First-principles data

We ran GW (G0W0@LDA) on zinc-blende CdS (F-43m) and found that its calculated band gap is 2.13 eV. Experiment gives it a band gap of 2.4 eV (zincblende, 300 K, direct).

When Sr2CaSn3O9 (P4/mmm) (at 4.5 GPa) is calculated with hybrid DFT (HSE06), the calculated band gap is 3.57 eV.

When InGa2AlP4 (P-4m2) (+3% uniaxial strain along [001]) is calculated with GW (G0W0@PBEsol), the calculated band gap is 1.93 eV.

When a 2D form of In$_4$Te$_2$SeS is calculated with DFT (PBEsol), the calculated band gap is 0.96 eV.

When trigonal In$_5$BN$_4$P$_2$ (P3m1) ((0001) in-plane biaxial strain of +2%) is calculated with TPSS, the calculated band gap is 0.00 eV.

When tetragonal MgZnTe$_2$ (P$\bar{4}$m2) is calculated with HSE06@PBE, the calculated band gap is 2.24 eV.

We ran hybrid DFT (HSE06) on trigonal PtSe$_2$ (P$\bar{3}$m1) (with the lattice vectors of PtS$_2$) and found that its calculated band gap is 0.00 eV. As measured, PtSe2 (1T, P-3m1) has a band gap of 0.62 eV (film, bilayer, scanning tunneling spectroscopy).

When tetragonal CuIr (P4/mmm) is calculated with DFT (r2SCAN), the calculated band gap is 0.00 eV.

We ran PBEsol+SOC on hexagonal Ir$_4$GeSi (P$\bar{6}$m2) (at 6 gigapascals) and found that its calculated band gap is 0.00 eV.

We ran GW (G0W0@PBE) on trigonal YInN$_2$ (P3m1) and found that its calculated band gap is 1.05 eV.

We ran DFT (PBE) on tetragonal AuZr$_2$ (I4/mmm) and found that its calculated band gap is 0.00 eV.

When orthorhombic Mg$_{14}$AlGa (Amm2) is calculated with PW91, the calculated band gap is 0.00 eV.